Calculated properties

When Zn2PI [No. 160] is calculated with rev-vdW-DF2, the directionally averaged hole effective mass (harmonic mean) is 0.216 m_0.
When the (110) surface of HfTiGe2Si2 [F222] (4.3 Å film) is calculated with GGA-PBEsol (remark: doubtful), the density of states N(E) averaged over approximately E_F ± 0.2 eV is 0.429 states/eV per atom.
We ran GGA-PBEsol on ordered Ga0.6Al0.4As0.2Sb0.8 [No. 8] and found that its a-axis length is 14.16 Å, its b-axis lattice constant is 4.277 Å, its c-axis lattice parameter is 10.46 Å, its mass per unit volume is 4.975 g/cc, its average nearest-neighbor distance ⟨d_NN⟩ is 2.578 Å and its β angle of the conventional unit cell is 119.6 deg.
We ran GGA-PBE on ordered Cd0.4Hg0.2Zn0.4Se [No. 8] and found that its average volume per atom is 27.3 Å3/atom.
We ran GGA-PBE on the (001) face of TiB (titanium monoboride) [No. 62] (film 6.8 angstroms in thickness) (remark: doubtful: it includes the strain energy of another functional's geometry) and found that its E_surf is 3.11 J/m².
We ran GGA-PBE on Ba3MgZn2B3O9F3 [No. 146] and found that its formation energy is -2.69 eV/atom.
We ran PET-OMat-S (machine-learned potential) on AuNiSn [I4/mmm] and found that its arithmetic mean of the Voigt and Reuss shear moduli is 27.30 GPa, its E_VRH is 75.22 GPa, its second-order elastic constant C11 is 132.8 GPa, its second-order elastic constant C12 is 71.06 GPa, its second-order elastic constant C13 is 89.27 GPa and its second-order elastic constant C33 is 177.7 GPa.
When a 2D sheet of ZnGeSb2 [No. 115] (2 ML) is calculated with rev-vdW-DF2, the density of states N(E) averaged over approximately E_F ± 0.2 eV is 0.368 states/eV per atom.
We ran HSE on the (110) face of Pb4CdTe5 [No. 87] (film 14.2 angstroms in thickness) and found that its theoretical direct gap E_g,dir is 1.409 eV.
When TiAlC2 [No. 166] is calculated with GGA-PBE, the elastic-constant Debye temperature T_D is 739.4 K.
We ran GGA-PBE on the point defect Zn_{Al} (site 3 of 5) in ordered W0.5Mo0.5Al5 [No. 149] (substituted fraction x = 1/30) and found that its a-axis length is 4.915 Å, its c-axis lattice parameter is 8.876 Å, its ⟨d⟩ from the doped site to its 12 NNs is 2.786 Å and its ΔV/V (per-atom volumes) is -0.144 %.
When a 2D sheet of ordered Zr0.5Ti0.5Te1.75Se0.25 is calculated with r²SCAN (remark: doubtful: it includes the strain energy of another functional's geometry), the ΔE_mix vs. isostructural 2D ZrTiSe4 and 2D ZrTiTe4 is 2.237 meV/atom.